{"formula": "cubic ordered Mg0.25Cd0.75Te", "sg": "P-43m, #215", "xc": "DFT (LDA)", "enthalpy of formation [eV atom⁻¹]": -0.48}
{"formula": "Sr2GeN2", "sg": "Cmce", "case": "(110) surface, 9.7 Å film", "xc": "hybrid DFT (HSE06)", "computed minimum direct band gap [eV]": 1.095}